First-principles data

With r²SCAN+rVV10 shifted to the HSE06 gap, we obtain for Sc$_2$GeAt$_2$ (space group R-3m) a long-wavelength refractive index of 3.44, a high-frequency relative permittivity of 11.8, a n(589 nm) of 2.45, a Δn(λ → ∞) of 0.570, an optical birefringence at 589 nm of 1.700 and a photon energy at which the direct absorption coefficient reaches 1 μm⁻¹ of 1.26 eV. With r²SCAN shifted to the HSE06 gap, we obtain for Pu$_3$Li$_4$SbS$_8$ (space group R-3m) a long-wavelength refractive index of 2.54, a high-frequency relative permittivity of 6.45, a n(589 nm) of 2.78, a Δn(λ → ∞) of 0.250, an optical birefringence at 589 nm of 0.370 and a photon energy at which the direct absorption coefficient reaches 1 μm⁻¹ of 2.39 eV. With r²SCAN+rVV10 shifted to the HSE06 gap, we obtain for AuGaI2Br2 (space group P1) a long-wavelength refractive index of 2.07, a high-frequency relative permittivity of 4.30, a n(589 nm) of 2.16, a Δn(λ → ∞) of 0.241, an optical birefringence at 589 nm of 0.282 and a constringence of 17. With r²SCAN+rVV10 shifted to the HSE06 gap, we obtain for TcKH$_2$F$_8$ (space group P-1) a long-wavelength refractive index of 1.55, a high-frequency relative permittivity of 2.42, a n(589 nm) of 1.64, a Δn(λ → ∞) of 0.121, an optical birefringence at 589 nm of 0.238 and a photon energy at which the direct absorption coefficient reaches 1 μm⁻¹ of 2.40 eV. Calculations on RuCu$_2$O$_5$ (space group P4mm) with r²SCAN+rVV10 shifted to the HSE06 gap yield a long-wavelength refractive index of 2.09, a high-frequency relative permittivity of 4.38, a n(589 nm) of 2.24, a Δn(λ → ∞) of 0.348, an optical birefringence at 589 nm of 0.495 and a constringence of 8.0. Calculations on Ag$_8$SeCl$_6$ (space group R-3) with r²SCAN shifted to the HSE06 gap yield a long-wavelength refractive index of 2.29, a high-frequency relative permittivity of 5.22, a n(589 nm) of 2.45, a Δn(λ → ∞) of 0.014, an optical birefringence at 589 nm of 0.096 and a photon energy at which the direct absorption coefficient reaches 1 μm⁻¹ of 1.73 eV. Calculations on UTl$_2$Cl$_6$ (space group C2/m) with r²SCAN+U shifted to the HSE06 gap yield a long-wavelength refractive index of 1.85, a high-frequency relative permittivity of 3.44, a n(589 nm) of 1.89, a Δn(λ → ∞) of 0.048, an optical birefringence at 589 nm of 0.054 and a constringence of 30. Calculations on AgInB$_2$F$_8$ (space group P-3) with r²SCAN shifted to the HSE06 gap yield a long-wavelength refractive index of 1.49, a high-frequency relative permittivity of 2.23, a n(589 nm) of 1.51, a Δn(λ → ∞) of 0.011, an optical birefringence at 589 nm of 0.013 and a constringence of 47.